DFT results

DFT-PBEsol predicts that Al in place of Si at the (113) twin boundary in C54-phase TiSi2 (1.4 solute atoms per nm², with a the shortest axis and c the longest) (remark: not checked against measurements) has a segregation energy at the most favorable site relative to the corresponding bulk TiSi2 site, negative if segregating of -0.71 eV.